Computed values

HSE06 run on HBiSe2O6, neutral vacancy on the Se sublattice (site 1 of 2) in a sheet, supercell of 30 atoms (remark: doubtful) finished: electron affinity (EA) = 3.21 eV
PBEsol run on MoSi2O6 (C2/c), (001) surface plane, 7.3 Å thick film finished: electron affinity (EA) = 5.76 eV
r2SCAN run on IrBa3C3N3 (P63/m), (0001) surface plane, 5.7 Å thick film finished: electron affinity (EA) = 1.43 eV
HSE06 run on CdCu2GeSeTe3 (Cm), (010) surface plane, 8.5 Å thick film finished: electron affinity (EA) = 4.02 eV
HSE06 run on InSbSe2 (R-3m), (10-10) surface plane, 7.2 Å thick film finished: electron affinity (EA) = 4.04 eV
HISS run on Zn3HgCdTe5 (R3m), (11-20) surface plane, 4.4 Å thick film finished: electron affinity (EA) = 3.05 eV
HISS run on Co2P2O7 (P21/c), (010) surface plane, 4.8 Å thick film (remark: not the ground state) finished: electron affinity (EA) = 3.12 eV
vdW-DF3-opt1 run on Li2O (Fm-3m), (110) surface, 11.3 Å film finished: electron affinity (EA) = 1.66 eV
HSE06 run on MgCaF4, slab cut parallel to the (001) plane, about 8 Å thick, orientation given in the ordered crystal's axes, with hydrogen in place of the outermost fluorine finished: electron affinity (EA) = 0.74 eV
r2SCAN+D3(BJ) run on MgWO4 (C2/c), sheet, 2 layers finished: electron affinity (EA) = 4.46 eV
r2SCAN run on Cs2PoI6 (Fm-3m), (111) surface, 20.3 Å film finished: electron affinity (EA) = 4.13 eV
PBEsol run on CaS2O6, Sc atom occupying a Ca lattice site in a sheet, substituted fraction x = 1/4 finished: electron affinity (EA) = 2.51 eV